Q: What does ωB97M-V//ωB97X-D3(BJ) give for the gas-phase reaction HfCpCl3 + HOSiH2OSiH2OH → Hf(OSiH2OSiH2OH)Cl3 + CpH (path: direct proton transfer from the second OH; second reactant: a molecular model of a pair of neighbouring silanols; surface modeled: silica)?
A: The Eckart tunnelling correction κ for the highest-energy TS at 100 °C is 3.2, the Eckart tunnelling correction κ for the highest-energy TS at 200 °C is 2, the Eckart tunnelling correction κ for the highest-energy TS at 300 °C is 1.6 and the Eckart tunnelling correction κ for the highest-energy TS at 400 °C is 1.4.